We ran r2SCAN+rVV10 on a gain peak (mostly the antisymmetric deformation of CH3 bonded to O) in the infrared difference spectrum (after less before, reacting groups only, field normal to the surface, 20 cm-1 line width) of the step O-H* + SiMe3(OMe) → O-SiMe2(OMe)* + CH4 on Q³ α-cristobalite SiO2(101) surface (4.9 SiOH nm⁻²) (1.6 nm² surface cell) (remark: such values missed their lab check in r2SCAN+rVV10; the product may have lower forms) and found that its vibrational frequency in the harmonic approximation is 1490 cm⁻¹.

When an In atom (bonded to 7 O; 3.93 Å from the defect) at interstitial H (charge -1; as H on metal; nearest metals In at 1.9 Å, In at 1.9 Å, In at 3.1 Å, In at 3.3 Å and Zn at 3.4 Å) in amorphous oxide of In and Zn in the atomic ratio 5:1 is calculated with LAK on r2SCAN geometries (remark: such values missed their lab check, which had only other elements; a learned potential made the glass; usually not the lowest form at this charge), the C_Q (e²qQ/h) of ¹¹⁵In is -283 MHz.

We ran TASK on the H-decorated V_O near the interface of SiO2 on the polar faces of 4H-polytype SiC (depth 0.7 Å in a-SiO2 from interface 2, on C-face 4H-SiC (000-1)) (remark: one site in one model; shallow levels aren't counted) and found that its q(EF = E_VBM), 4H-SiC is 1 e and its defect charge state with the Fermi level at the conduction band edge of 4H-SiC is -1 e.

When MgAl2O4 (magnesium aluminum oxide) in No. 227 (spinel lattice, stretched along [111], with transverse and shear stresses relaxed) is calculated with DFT (r2SCAN), the lateral strain normal to both the tensile axis and [1-10] at 15% elongation is -1.6 %, the lateral strain normal to both the tensile axis and [1-10] at 17.5% elongation is -1.5 %, the lateral strain normal to both the tensile axis and [1-10] at 20% elongation is -1.3 %, the lateral strain normal to both the tensile axis and [1-10] at 22.5% elongation is -1.0 % and the lateral strain normal to both the tensile axis and [1-10] at 25% elongation is -0.8 %.

We ran hybrid DFT (HSE06) on Rh incorporated on the Ga sublattice in β-gallium(III) oxide in No. 12 (charge +1, spin 1/2, on the Ga site with 6 O at a mean 2.00 Å, about Cs symmetry, nucleus: Ga with 6 O at 1.92 to 2.13 Å, 3.12 Å from the atom with the most spin, mean of 2 alike) and found that its CQ(⁶⁹Ga) is 10.9 MHz, its EFG asymmetry parameter η is 0.62, its Voronoi spin population of the atom is 0.001 electrons, its s contribution to the site's PAW-sphere spin magnetisation is 0.001 electrons and its atomic p spin population ρp (PAW sphere) is 0.001 electrons.

We ran PBE0-D3(BJ)//ωB97X-D3(BJ) on the pre-reactive complex in the gas-phase reaction of HfI4 with CH3CH(CH3)OH forming Hf(CH3CH(CH3)O)I3 and HI (S = 0) (remark: not checked against measurements) and found that its 298 K enthalpy referenced to the isolated reactants is -81.7 kJ mol⁻¹.

We ran HSE06+D3(BJ) on an O vacancy near the interface of amorphous Al2O3 on SnO(001) (4.9 Å into the amorphous Al2O3 from interface 2, at a site bonded to 3 Al) (remark: one site in one model; one charge is only metastable; this method missed its lab check; includes rebonding) and found that its configuration coordinate displacement ΔQ for the +1/0 transition is 8.2 amu^½ Å.

When adsorbed CN on Al-terminated Ni2Al3(10-11) is calculated with rev-vdW-DF2 (remark: this method missed its lab check), the formation energy (gas-phase references: CH4, NH3, H2) is 1.66 eV.

We ran r2SCAN+rVV10//rev-vdW-DF2 on CH2CH(ads) → CH2C(ads) + H(ads) on Al/Cu-terminated η2-CuAl(001) in the b < c < a axis setting (remark: the same calculation in rev-vdW-DF2 missed its lab check) and found that its forward barrier Ea,fwd, referenced to the adsorbed reactant is 1.36 eV.

We ran PBEsol ΔSCF on r2SCAN+rVV10 geometries on a Cl atom (bonded to Zr of the surface) of reacted SiMe3Cl (split into C3H9Si (on O) and Cl (on Zr)) on monoclinic ZrO2 with a fluorinated (001) face carrying bridging fluorine at an areal density of 7.5 nm⁻² (coverage = 0.93/nm2) (remark: its lab check passed, but had no case like this; other products may be lower) and found that its BE(Cl 2p3/2) relative to E_vac of the surface prior to adsorption (single-line experimental calibration) is 203.49 eV.

We ran r2SCAN + T-matrix and Boltzmann transport on Rh incorporated on the C sublattice in 4H-silicon carbide in No. 186 (4H, C(k) site, q = -1, off-center Rh, no phonon-carrier scattering, orientational average) (remark: this method missed its lab check on dopants that give free carriers; the defect's scattering is probably a little low) and found that its lattice thermal conductivity (LTC) with 1 × 10^17 defects/cm^3 at room temperature is 423 W/mK, its 300 K lattice thermal conductivity at a defect density of 1E18 cm-3 is 391 W/mK, its lattice heat conductivity for 1 × 10¹⁹ defects per cubic centimeter at room temperature is 292 W/mK and its κL at room temperature with 1 × 10²⁰ defects/cm³ is 143 W/mK.

We ran TASK on r2SCAN geometries on GaSb (space group F-43m) doped with Zn to 1.1×10²¹ cm⁻³ (6.25% substitution of Ga) (without spin-orbit coupling, r2SCAN+rVV10 cell size and shape kept as before doping, periodically spaced neutral dopants) (remark: not checked against measurements) and found that its εv − εF for the undoped host with a jellium background at matched hole concentration is 0.413 eV.

We ran RPBE ΔSCF on r2SCAN+rVV10 geometries on a C atom (bonded to 3 H and C) of intact adsorbed Pt(MeCp)Me3 on pristine W(110) (coverage = 0.88/nm2) (remark: not checked against measurements; partly dissociated, with a bond stretched by over 18%; at best metastable, as a reacted form is lower) and found that its core-level C 1s binding-energy shift (relative to C bonded to 3 H and C in gaseous Pt(MeCp)Me3, after adding the adsorbate-free surface's work function) is -1.22 eV.

When perovskite CaTiO3 with 2 K on the Ca site and 1 O vacancy in 8 formula units (lowest-energy configuration found, zero stress, space group Pm, pseudocubic axes a ≤ b ≤ c, single-domain response at 0 K and constant strain) is calculated with DFT (LDA) (remark: the same calculation in r2SCAN+rVV10 missed its lab check; the perovskite cell's tilts and polarity may come from its cation order; functionals disagree over twofold along one direction; the cell is polar, so this may be a frozen ferroelectric's response; r2SCAN+rVV10 overestimates undoped CaTiO3's permittivity), the average static dielectric constant is 115, the static dielectric constant ε0 in the a direction is 155, the static εr along b is 88.7 and the static dielectric constant along c is 101.

When the elementary step *Hf(NH2)Cl2 → *Hf(HCl)(NH)Cl on the Hf/N-terminated (100) surface of HfN is calculated with RPBE//rev-vdW-DF2 (remark: the path's real top is probably higher; only an estimate, as no saddle converged), the forward barrier Ea,fwd, referenced to the adsorbed reactant is 1.95 eV.

We ran binary-encounter-Bethe (BEB) theory on G0W0 levels//ωB97X-D3(BJ) on gaseous ScCp2(SH) (name: bis(cyclopentadienyl)(sulfanyl)scandium) (remark: not checked against measurements) and found that its electron-impact total ionization cross section (TICS) at 10 eV is 1.12 Å², its electron-impact total ionization cross section (TICS) at 12 eV is 3.34 Å², its electron-impact total ionization cross section (TICS) at 15 eV is 7.29 Å², its electron-impact total ionization cross section (TICS) at 20 eV is 14.2 Å², its electron-impact total ionization cross section (TICS) at 30 eV is 24.0 Å² and its electron-impact total ionization cross section (TICS) at 50 eV is 31.3 Å².

We ran r2SCAN ΔSCF on HSE06 geometries on a Si atom (bonded to 1 H at 1.47 Å, 2 Si at 2.31 to 2.33 Å and 1 Ge at 2.39 Å; bonded to the added H; 1.5 Å into the Si0.75Ge0.25 from the Si0.75Ge0.25/SiO2 interface at the channel's upper face) at a Si vacancy with added 4 H (charge 0; 3.0 Å into the Si0.75Ge0.25 from the Si0.75Ge0.25/SiO2 interface at the channel's upper face) in a stack of HfO2/SiO2 on Si0.75Ge0.25(001) strained to Si (remark: atoms' shifts narrowly missed their lab check; one small model of the interface; the alloy is an ordered stand-in; the frozen core made Si's shifts 12% too large in test molecules) and found that its Si 2p XPS peak shift towards higher binding energy from the mean peak position inside defect-free Si0.75Ge0.25 is -0.10 eV.

When cleavage of fluorine from surface-bound AlHF2, with AlHF and F both staying adsorbed, on NiAl(100) terminated by aluminum is calculated with harmonic transition-state theory on optB88-vdW//rev-vdW-DF2 (remark: the same calculation in rev-vdW-DF2 missed its lab check on barriers), the lg(k_fwd/s⁻¹) at 200 °C is 8.5, the lg(k_fwd/s⁻¹) at 300 °C is 9.3, the lg(k_fwd/s⁻¹) at 400 °C is 9.9, the log10(k_rev/s⁻¹) at 300 °C, per site at unit coverages is 8.0 and the log10 of the reactive uptake coefficient per gas-surface collision at T = 300 °C is 0.0.

When Co in P63/mmc (in uniaxial strain normal to (11-20), lateral lattice held) is calculated with DFT-PBEsol (remark: past the first instability in PBEsol), the strain energy at 60% tensile strain is 1139.1 meV per atom.

We ran HSE06 ΔSCF on r2SCAN+rVV10 geometries on a surface Ga atom (bonded to 3 N, and to Cl of the adsorbate; 0.1 Å below the adsorbate-free surface's top heavy atom; Ga-N 1.84 to 1.95 Å, Ga-adsorbate Cl 2.34 Å; one of 2 alike) beside intact adsorbed TaCl5 on GaN(10-10) (clean surface) (coverage = 1.01/nm2) (remark: its lab check passed, but had no case like this; partly dissociated, with a bond stretched by over 18%) and found that its Ga 2p3/2 BE shift from the substrate signal is 0.31 eV.

We ran PBEsol ΔSCF on r2SCAN+rVV10 geometries on a C atom (bonded to 3 H and C; one of 2 alike) of intact adsorbed iPrOH on pristine Al(111) (coverage = 0.91/nm2) (remark: not checked against measurements; the hole is probably overscreened in this small cell; a charge-transfer final state, so the main line may lie higher) and found that its core-level C 1s binding-energy shift (relative to C bonded to 3 H and C in gaseous iPrOH, a mean over 2 such atoms, after adding the adsorbate-free surface's work function) is -0.43 eV.

When Co incorporated on the Ti sublattice in anatase (titania) (charge -1, spin 2, about Cs symmetry, nucleus: O with 2 Ti at 1.92 to 1.93 Å and 1 Co at 1.96 Å, 1.96 Å from the atom with the most spin) is calculated with r2SCAN on HSE06 geometries (remark: in a test radical the isotropic part was over 25% off the all-electron value), the isotropic ¹⁷O hyperfine constant A_iso is -17.2 MHz and the anisotropic ¹⁷O hyperfine coupling constant b (A∥ = a + 2b) is -3.92 MHz.

When the first-order saddle point on the gas-phase ligand-exchange pathway from RuHCl(CO)3 + SiH4 to RuH2(CO)3 + SiH3Cl (on the singlet surface) is calculated with ωB97X-D3(BJ), the unsigned imaginary frequency νi is 257 cm⁻¹, the d(Ru–Si) of the additional bond between the reactants is 2.82 Å, the Mayer bond order (MBO) of the additional Ru–Si bond linking the reactants is 0.29 and the Σq_Hirshfeld (atoms of reactant 1) is 0.08 e.

We ran HSE06 on r2SCAN geometries on GaSb (gallium antimonide) in No. 216 ((100) biaxial tension, equal in-plane strains, zero out-of-plane normal stress) (remark: on a coarse k-mesh that may miss the band edges) and found that its Eg at σ_max(r2SCAN) is 0.00 eV.